Relaxed structures from a DFT study of Si on Ga's site at the Ga core of the 90° Shockley partial in GaP (F-43m)

They can include metastable forms and reference structures, such as a clean host or a free molecule. Learned potentials proposed many of the starting structures, and made any amorphous part.

The defect in the dipole's cell (Ga287P288Si, charge -1), relaxed in r2SCAN:
576
Lattice="18.8726 -18.9398 0.0166 21.1277 18.9398 -0.0294 0 0 15.4207" pbc="T T T"
Ga 21.837 -15.375 0.013
P 21.743 -13.012 0.011
Ga 17.295 -12.225 0.012
P 10.555 -9.861 0.016
P 17.272 -9.855 0.011
P 23.918 -9.836 0.007
Ga 19.504 -9.071 0.012
P 19.546 -6.706 0.015
P 26.159 -6.712 0.012
Ga 28.379 -5.954 0.03
Ga 8.26 -5.884 0.014
Ga 15.096 -5.908 0.008
Ga 21.778 -5.911 0.016
P 28.438 -3.593 0.028
P 8.167 -3.52 0.013
P 15.226 -3.539 0.008
P 21.903 -3.548 0.018
Ga 3.652 -2.755 0.011
Ga 17.504 -2.76 0.016
Ga 24.142 -2.752 0.021
P 17.846 -0.409 0.019
Ga 1.048 0.399 0.012
Ga 20.088 0.404 0.016
P 34.07 2.699 -0.015
P 13.811 2.841 0.016
P 20.341 2.761 0.013
Ga 16.027 3.596 0.014
Ga 22.589 3.559 0.015
P 16.061 5.935 0.012
P 22.685 5.922 0.008
P 29.425 5.871 0.013
Ga 18.275 6.716 0.006
Ga 24.929 6.701 0.012
Ga 31.673 6.68 -0.007
P 11.664 9.054 -0.001
P 18.29 9.068 0.003
P 24.954 9.07 0.001
Ga 13.884 9.791 0.009
Ga 20.502 9.867 -0.004
Ga 27.191 9.861 0.006
P 13.866 12.122 0.028
P 20.461 12.227 -0.013
P 27.162 12.233 -0.009
Ga 16.049 12.948 -0.021
Ga 22.675 13.021 -0.015
P 22.566 15.381 -0.026
P 3.299 -0.399 0.067
Ga 7.611 0.402 0.054
Ga 29.417 3.48 0.057
Ga 30.67 -2.91 0.172
Si 13.441 0.621 0.251
P 31.263 -0.611 0.584
Ga 11.158 0.588 1.292
P 33.307 -0.605 1.607
P 11.755 -3.438 1.785
P 10.558 2.829 1.815
P 16.311 -16.177 1.93
Ga 18.525 -15.373 1.938
P 18.421 -13.012 1.938
P 25.036 -12.976 1.919
Ga 13.902 -12.264 1.937
Ga 20.638 -12.221 1.938
P 13.906 -9.871 1.933
P 20.612 -9.86 1.938
P 27.213 -9.854 1.924
Ga 16.148 -9.072 1.941
Ga 22.828 -9.059 1.939
Ga 29.429 -9.12 1.941
Ga 9.436 -9.038 1.95
P 16.194 -6.694 1.946
P 22.865 -6.702 1.941
P 9.444 -6.636 1.937
Ga 18.446 -5.915 1.944
Ga 25.085 -5.914 1.942
Ga 11.703 -5.831 1.873
P 25.191 -3.557 1.947
P 4.822 -3.529 1.947
Ga 33.741 -2.921 1.902
Ga 14.09 -2.704 1.892
Ga 20.835 -2.748 1.948
P 21.165 -0.396 1.937
P 27.711 -0.435 1.941
P 14.613 -0.339 1.935
Ga 16.848 0.418 1.949
Ga 23.455 0.397 1.92
Ga 37.748 0.401 1.895
P 4.068 2.766 1.922
P 17.052 2.771 1.946
P 23.705 2.756 1.931
Ga 32.812 3.413 1.912
Ga 25.992 3.507 1.946
Ga 6.234 3.618 1.894
Ga 19.274 3.565 1.942
Ga 12.712 3.671 1.933
P 32.788 5.829 1.91
P 19.362 5.922 1.934
P 26.056 5.89 1.931
P 12.767 5.992 1.925
Ga 14.982 6.719 1.942
Ga 21.586 6.719 1.934
Ga 8.36 6.751 1.88
P 14.984 9.055 1.947
P 21.612 9.081 1.926
P 28.332 9.062 1.933
Ga 17.185 9.849 1.93
Ga 23.84 9.874 1.926
P 17.145 12.2 1.923
P 23.809 12.241 1.917
Ga 19.341 13.006 1.914
Ga 26.037 13.044 1.921
P 19.231 15.361 1.898
Ga 21.42 16.17 1.899
P 21.108 18.531 1.9
P 29.422 -6.79 1.954
Ga 31.642 -6.105 1.987
P 18.577 -3.549 1.952
Ga 27.42 -2.789 1.969
Ga 7.051 -2.684 1.978
Ga 4.445 0.41 1.977
P 30.474 2.663 2.007
Ga 28.313 6.665 1.958
P 31.617 -3.804 2.075
P 6.739 -0.327 2.094
Ga 29.905 0.346 2.227
P 11.329 -0.356 3.506
Ga 34.244 0.336 3.702
P 12.808 -6.635 3.834
Ga 10.744 -2.656 3.768
P 36.599 -0.413 3.761
Ga 1.068 0.404 3.838
P 34.019 2.705 3.821
P 13.75 2.777 3.836
P 7.281 2.888 3.839
Ga 36.263 3.526 3.82
Ga 9.475 3.656 3.78
P 9.467 5.993 3.794
Ga 31.672 6.659 3.85
P 24.974 9.088 3.848
P 20.454 12.218 3.842
P 27.217 12.288 3.843
Ga 22.666 13.013 3.841
P 22.55 15.372 3.829
Ga 18.115 16.179 3.816
P 19.644 -16.172 3.863
Ga 21.847 -15.372 3.868
P 15.055 -13.039 3.86
P 21.744 -13.013 3.865
Ga 17.287 -12.236 3.863
Ga 23.947 -12.212 3.861
P 10.555 -9.875 3.87
P 17.272 -9.866 3.864
P 23.916 -9.859 3.864
Ga 19.504 -9.075 3.865
Ga 26.125 -9.076 3.857
Ga 12.786 -9.035 3.853
P 19.55 -6.711 3.867
P 26.14 -6.733 3.869
Ga 28.352 -5.979 3.881
Ga 15.069 -5.864 3.86
Ga 21.78 -5.908 3.869
Ga 8.332 -5.778 3.871
P 28.382 -3.649 3.906
P 34.831 -3.611 3.86
P 15.164 -3.479 3.867
P 21.91 -3.55 3.871
P 8.353 -3.359 3.873
Ga 3.629 -2.763 3.862
Ga 17.468 -2.741 3.87
Ga 24.149 -2.749 3.885
P 3.3 -0.403 3.86
P 17.802 -0.391 3.915
P 24.466 -0.402 3.874
Ga 13.513 0.413 3.903
Ga 20.071 0.403 3.872
P 27.078 2.711 3.895
P 20.35 2.76 3.863
Ga 15.961 3.556 3.869
Ga 22.6 3.554 3.861
P 29.425 5.844 3.904
P 16.048 5.91 3.867
P 22.696 5.923 3.855
Ga 11.67 6.747 3.855
Ga 18.263 6.701 3.862
Ga 24.941 6.71 3.855
P 11.665 9.079 3.858
P 18.284 9.056 3.854
Ga 13.886 9.809 3.884
Ga 20.495 9.859 3.853
Ga 27.217 9.895 3.854
P 13.865 12.137 3.909
Ga 16.039 12.976 3.853
Ga 30.564 -2.877 3.975
P 30.996 -0.634 3.961
Ga 26.751 0.339 3.971
Ga 29.394 3.44 3.958
Ga 7.721 0.581 4.095
Ga 9.943 0.582 5.149
P 33.491 -0.451 5.749
Ga 37.725 0.39 5.697
P 10.525 2.821 5.683
Ga 8.371 6.742 5.739
P 19.23 15.372 5.749
P 21.124 18.542 5.735
P 16.29 -16.183 5.779
Ga 18.512 -15.383 5.788
P 18.414 -13.017 5.793
P 25.039 -12.975 5.798
Ga 13.925 -12.236 5.786
Ga 20.633 -12.226 5.793
P 13.915 -9.854 5.777
P 20.607 -9.863 5.794
P 27.223 -9.854 5.779
Ga 16.153 -9.061 5.785
Ga 22.822 -9.061 5.789
Ga 29.435 -9.097 5.8
Ga 9.434 -9.041 5.796
P 29.432 -6.763 5.81
P 16.194 -6.687 5.779
P 22.858 -6.705 5.797
P 9.444 -6.64 5.795
Ga 18.444 -5.915 5.789
Ga 25.079 -5.915 5.797
Ga 11.699 -5.825 5.779
P 4.8 -3.555 5.781
P 18.57 -3.554 5.788
P 25.186 -3.568 5.813
P 11.753 -3.428 5.778
Ga 20.823 -2.754 5.79
Ga 33.738 -2.802 5.784
Ga 7.015 -2.699 5.783
Ga 14.071 -2.678 5.83
Ga 27.389 -2.712 5.818
P 27.921 -0.453 5.827
P 21.128 -0.401 5.793
Ga 4.292 0.402 5.817
Ga 16.678 0.407 5.846
Ga 23.372 0.403 5.782
P 4.064 2.771 5.782
P 17.026 2.756 5.795
P 23.68 2.761 5.794
Ga 19.257 3.548 5.787
Ga 25.955 3.545 5.798
Ga 32.876 3.485 5.79
Ga 6.24 3.618 5.788
Ga 12.72 3.588 5.77
P 12.752 5.937 5.771
P 19.359 5.911 5.786
P 26.039 5.916 5.791
P 32.824 5.874 5.776
Ga 14.964 6.7 5.795
Ga 21.585 6.706 5.782
Ga 28.297 6.683 5.809
P 14.98 9.042 5.806
P 21.611 9.07 5.777
P 28.327 9.073 5.787
Ga 17.185 9.837 5.781
Ga 23.838 9.861 5.775
P 17.15 12.186 5.77
P 23.802 12.226 5.765
Ga 19.341 13.012 5.767
Ga 26.027 13.025 5.765
Ga 21.423 16.178 5.755
Ga 31.638 -6.017 5.851
P 31.609 -3.689 5.904
P 6.482 -0.382 5.853
P 14.383 -0.325 5.945
P 30.636 2.644 5.889
Ga 31.17 0.302 6.055
P 9.798 -0.375 7.359
Ga 10.394 -2.669 7.616
Ga 26.679 0.344 7.594
Ga 34.574 0.371 7.596
Ga 9.488 3.632 7.625
P 19.637 -16.175 7.716
Ga 21.839 -15.375 7.72
P 15.065 -13.015 7.718
P 21.746 -13.012 7.719
Ga 17.294 -12.219 7.721
Ga 23.941 -12.184 7.714
P 10.549 -9.872 7.726
P 17.267 -9.849 7.72
P 23.92 -9.836 7.716
Ga 12.79 -9.061 7.707
Ga 19.5 -9.068 7.721
Ga 26.136 -9.063 7.707
P 12.833 -6.678 7.687
P 19.534 -6.705 7.724
P 26.159 -6.715 7.721
Ga 28.376 -5.95 7.737
Ga 8.26 -5.881 7.723
Ga 15.09 -5.901 7.715
Ga 21.765 -5.912 7.721
P 21.877 -3.553 7.728
P 28.43 -3.599 7.741
P 34.839 -3.649 7.691
P 8.172 -3.518 7.721
P 15.215 -3.537 7.715
Ga 3.654 -2.754 7.72
Ga 17.489 -2.758 7.721
Ga 24.109 -2.75 7.715
P 17.82 -0.409 7.723
P 24.403 -0.401 7.719
P 36.776 -0.423 7.681
Ga 1.058 0.4 7.721
Ga 20.055 0.403 7.711
P 27.054 2.71 7.717
P 34.073 2.707 7.708
P 7.331 2.778 7.694
P 20.334 2.758 7.72
P 13.817 2.887 7.714
Ga 16.009 3.612 7.72
Ga 22.581 3.556 7.718
Ga 36.291 3.559 7.692
P 29.417 5.833 7.731
P 16.077 5.95 7.72
P 22.683 5.92 7.716
P 9.461 5.972 7.662
Ga 11.67 6.724 7.694
Ga 18.283 6.725 7.713
Ga 24.925 6.703 7.719
Ga 31.659 6.665 7.699
P 11.667 9.058 7.7
P 18.297 9.075 7.71
P 24.953 9.072 7.71
Ga 13.877 9.82 7.732
Ga 20.507 9.87 7.704
Ga 27.191 9.859 7.714
P 20.465 12.228 7.694
P 27.162 12.232 7.699
Ga 16.049 12.95 7.697
Ga 22.678 13.021 7.694
P 22.569 15.381 7.682
Ga 18.126 16.149 7.687
P 3.306 -0.398 7.775
Ga 7.594 0.396 7.753
Ga 29.373 3.421 7.768
P 13.853 12.16 7.763
Ga 30.648 -2.9 7.894
Ga 13.387 0.592 7.958
P 31.218 -0.608 8.386
Ga 11.158 0.585 8.997
P 33.293 -0.601 9.32
P 11.764 -3.431 9.499
P 10.549 2.829 9.535
P 16.323 -16.171 9.638
Ga 18.536 -15.368 9.646
P 18.423 -13.008 9.645
P 25.039 -12.98 9.627
Ga 13.9 -12.262 9.645
Ga 20.641 -12.221 9.646
P 13.901 -9.87 9.642
P 20.609 -9.861 9.645
P 27.217 -9.859 9.631
Ga 22.824 -9.064 9.646
Ga 29.44 -9.139 9.646
P 22.853 -6.709 9.647
P 9.445 -6.636 9.646
Ga 25.073 -5.929 9.644
Ga 11.702 -5.822 9.583
P 25.157 -3.572 9.644
Ga 33.742 -2.915 9.62
Ga 14.11 -2.698 9.624
P 27.626 -0.448 9.593
Ga 23.332 0.41 9.632
Ga 37.788 0.411 9.608
P 4.068 2.765 9.63
P 17.043 2.757 9.646
P 23.676 2.761 9.65
Ga 32.819 3.419 9.624
Ga 25.965 3.527 9.647
Ga 6.235 3.614 9.6
Ga 19.26 3.557 9.649
Ga 12.709 3.676 9.611
P 32.781 5.83 9.622
P 19.362 5.917 9.642
P 26.042 5.903 9.648
P 12.763 5.998 9.64
Ga 8.364 6.746 9.586
Ga 14.98 6.718 9.644
Ga 21.584 6.716 9.642
P 21.613 9.08 9.635
P 28.33 9.059 9.642
Ga 17.19 9.845 9.639
Ga 23.839 9.875 9.635
P 17.153 12.194 9.632
P 23.81 12.241 9.625
Ga 19.348 13.001 9.625
Ga 26.038 13.045 9.629
P 19.244 15.357 9.61
Ga 21.432 16.168 9.611
P 21.136 18.531 9.62
Ga 16.143 -9.067 9.652
Ga 9.433 -9.037 9.656
P 29.431 -6.81 9.651
P 16.182 -6.688 9.661
Ga 31.629 -6.056 9.734
Ga 18.433 -5.915 9.655
P 4.825 -3.529 9.655
P 18.552 -3.549 9.666
Ga 20.805 -2.751 9.655
Ga 27.376 -2.808 9.654
Ga 7.054 -2.685 9.686
P 14.628 -0.383 9.717
P 21.081 -0.395 9.663
Ga 4.45 0.409 9.687
Ga 16.826 0.397 9.675
P 30.47 2.632 9.747
Ga 28.306 6.66 9.662
P 14.987 9.056 9.653
P 31.584 -3.725 9.846
P 6.739 -0.329 9.803
Ga 29.811 0.333 10.019
P 11.306 -0.355 11.228
Ga 34.303 0.376 11.369
P 12.806 -6.636 11.545
Ga 10.742 -2.651 11.477
P 36.61 -0.415 11.453
Ga 26.593 0.371 11.5
P 34.046 2.729 11.526
P 13.743 2.769 11.532
P 7.276 2.888 11.55
Ga 36.29 3.545 11.525
Ga 9.469 3.662 11.474
P 9.463 5.996 11.509
P 22.558 15.371 11.54
Ga 18.125 16.169 11.522
P 19.648 -16.173 11.574
Ga 21.851 -15.376 11.579
P 15.062 -13.027 11.568
P 21.742 -13.019 11.574
Ga 17.294 -12.231 11.571
Ga 23.944 -12.224 11.568
P 10.553 -9.871 11.579
P 17.272 -9.863 11.572
P 23.905 -9.874 11.572
Ga 19.503 -9.076 11.573
Ga 26.114 -9.107 11.563
Ga 12.786 -9.034 11.563
P 26.113 -6.77 11.572
P 19.543 -6.713 11.575
Ga 28.336 -6.085 11.575
Ga 15.068 -5.866 11.59
Ga 21.771 -5.916 11.574
Ga 8.332 -5.778 11.579
P 28.317 -3.769 11.568
P 21.886 -3.556 11.576
P 34.843 -3.623 11.561
P 15.158 -3.483 11.609
P 8.353 -3.361 11.583
Ga 3.636 -2.763 11.573
Ga 24.116 -2.764 11.571
Ga 17.459 -2.742 11.595
P 3.317 -0.403 11.579
P 24.372 -0.406 11.567
Ga 1.087 0.406 11.556
Ga 13.497 0.405 11.614
Ga 20.047 0.407 11.616
P 27.062 2.712 11.596
P 20.339 2.762 11.579
Ga 15.956 3.547 11.562
Ga 22.585 3.564 11.574
P 29.419 5.85 11.615
P 16.048 5.9 11.568
P 22.69 5.93 11.571
Ga 11.671 6.735 11.57
Ga 18.262 6.694 11.567
Ga 24.933 6.719 11.569
Ga 31.669 6.667 11.558
P 18.287 9.05 11.563
P 11.666 9.068 11.575
P 24.972 9.095 11.562
Ga 13.887 9.797 11.588
Ga 20.497 9.855 11.562
Ga 27.215 9.899 11.561
P 13.873 12.127 11.616
P 20.46 12.214 11.553
P 27.216 12.29 11.552
Ga 16.049 12.962 11.561
Ga 22.671 13.011 11.551
P 17.789 -0.392 11.653
Ga 29.396 3.451 11.671
Ga 30.441 -2.93 11.773
Ga 7.715 0.582 11.805
P 29.865 -0.623 12.302
Ga 9.935 0.578 12.857
P 27.818 -0.601 13.261
P 33.452 -0.469 13.337
Ga 37.724 0.396 13.403
P 10.507 2.82 13.39
P 21.121 18.541 13.439
P 16.296 -16.18 13.488
Ga 18.519 -15.383 13.498
P 18.414 -13.019 13.502
P 25.036 -12.978 13.51
Ga 13.939 -12.223 13.497
Ga 20.633 -12.23 13.503
P 20.602 -9.868 13.503
P 27.218 -9.859 13.492
P 13.921 -9.845 13.488
Ga 16.161 -9.063 13.499
Ga 22.817 -9.073 13.498
Ga 29.434 -9.115 13.517
Ga 9.435 -9.038 13.506
P 29.428 -6.782 13.524
P 16.203 -6.693 13.497
P 22.845 -6.719 13.504
P 9.443 -6.639 13.505
Ga 25.065 -5.954 13.504
Ga 18.451 -5.917 13.504
Ga 11.698 -5.833 13.491
P 4.801 -3.555 13.494
P 18.579 -3.555 13.504
P 25.134 -3.603 13.508
P 11.741 -3.436 13.491
Ga 27.35 -2.909 13.487
Ga 20.831 -2.754 13.51
Ga 33.733 -2.833 13.47
Ga 7.015 -2.701 13.492
P 21.145 -0.401 13.518
Ga 4.303 0.401 13.539
Ga 23.381 0.414 13.511
P 4.063 2.769 13.496
P 17.025 2.764 13.501
P 23.676 2.769 13.506
Ga 25.948 3.546 13.499
Ga 32.914 3.528 13.496
Ga 6.238 3.617 13.5
Ga 12.702 3.562 13.454
Ga 19.261 3.553 13.503
P 12.754 5.914 13.494
P 19.355 5.914 13.499
P 26.039 5.917 13.5
P 32.837 5.902 13.482
Ga 8.366 6.74 13.451
Ga 14.966 6.682 13.495
Ga 21.582 6.71 13.498
Ga 28.293 6.698 13.516
P 14.984 9.022 13.507
P 21.61 9.072 13.491
P 28.324 9.082 13.495
Ga 17.186 9.827 13.489
Ga 23.837 9.863 13.49
P 17.157 12.177 13.479
P 23.802 12.227 13.479
Ga 19.346 13.006 13.475
Ga 26.028 13.025 13.476
P 19.237 15.369 13.455
Ga 21.429 16.177 13.463
Ga 31.639 -6.053 13.551
P 31.609 -3.719 13.61
Ga 14.047 -2.689 13.569
P 6.496 -0.382 13.578
Ga 16.692 0.422 13.581
P 30.681 2.692 13.599
P 14.351 -0.297 13.725
Ga 31.307 0.385 13.841
P 9.827 -0.375 15.072
Ga 10.388 -2.681 15.326
Ga 34.521 0.343 15.26
Ga 9.485 3.64 15.33
P 19.634 -16.175 15.43
P 15.065 -13.02 15.428
Ga 23.938 -12.184 15.426
Ga 12.797 -9.06 15.42
Ga 26.134 -9.063 15.42
P 12.837 -6.678 15.399
P 34.838 -3.646 15.387
P 24.54 -0.405 15.374
P 36.742 -0.424 15.361
Ga 26.853 0.383 15.365
P 27.108 2.736 15.397
P 7.332 2.781 15.408
Ga 36.29 3.551 15.402
P 9.457 5.975 15.376
Ga 11.665 6.72 15.407
Ga 18.125 16.149 15.385
